First-principles data

gaseous MgH(NEt2)⁻, doublet, anion of: (diethylamido)hydridomagnesium / ωB97X-D3(BJ) (remark: the ion is at best metastable) / Hirshfeld partial charge on magnesium -0.09 e / Hirshfeld charge q of the H atom bonded only to the central Mg -0.32 e / Hirshfeld charge on the NEt2 ligand -0.60 e / Hirshfeld spin on Mg 0.83 / net Hirshfeld spin population at the lone H ligand of the central Mg 0.06 / Hirshfeld spin population on the NEt2 ligand 0.11